Calculations on intermetallic NbCu (P4/mmm) with vdW-DF3-opt2 yield a volume of 14.7 Å³/atom.